DFT results

At the Stillinger-Weber (force field) level, Zn3STe2 [Cmc21] (remark: without LO-TO splitting) shows a highest zone-center phonon frequency of 432 cm⁻¹. According to MACE-MPA-0 (machine-learned potential), Sc2ZrCu3 [P4/mmm] (remark: without LO-TO splitting) has a highest zone-center phonon frequency of 168 cm⁻¹. According to PET-OMat-S+D3(BJ) (machine-learned potential), YInS3 [Cmc2_1] (remark: without LO-TO splitting) has a highest zone-center phonon frequency of 348 cm⁻¹. According to PET-MAD-S 1.6 (machine-learned potential), ScPdAuSn [F-43m] (remark: without LO-TO splitting) has a highest zone-center phonon frequency of 180 cm⁻¹. At the HSE06 level, PdAu2In [I-4m2] (remark: without LO-TO splitting) shows a highest zone-center phonon frequency of 152 cm⁻¹. At the PBEsol level, Ca2CoO3 [P-3m1] (remark: without LO-TO splitting) shows a highest zone-center phonon frequency of 510 cm⁻¹. According to r2SCAN, RbSnInBr4Cl2 [C2] ((001) plane strained biaxially by -1.6%) (remark: without LO-TO splitting) has a highest zone-center phonon frequency of 237 cm⁻¹. According to LDA, ordered In0.2Al0.8P [I-4] (remark: without LO-TO splitting) has a highest zone-center phonon frequency of 445 cm⁻¹. According to r2SCAN, RbKPtH2 [R3m] (remark: without LO-TO splitting) has a highest zone-center phonon frequency of 2047 cm⁻¹. At the MACE-MPA-0 (machine-learned potential) level, NbVW [P3m1] (remark: without LO-TO splitting) shows a highest zone-center phonon frequency of 240 cm⁻¹. At the PBEsol level, ordered PbGe0.5Sn0.5 [Pmm2] (under 1.5 GPa) (remark: without LO-TO splitting) shows a highest zone-center phonon frequency of 203 cm⁻¹. According to PET-OMAD-S (machine-learned potential), Ag2HgPbSTe3 [Cm] (remark: without LO-TO splitting) has a highest zone-center phonon frequency of 247 cm⁻¹.